Computed values

- CCCC(ads) → CCC(ads) + C(ads) on Ru(10-15): RPBE//rev-vdW-DF2 (remark: not checked against measurements) reaction energy (each species adsorbed separately) -0.13 eV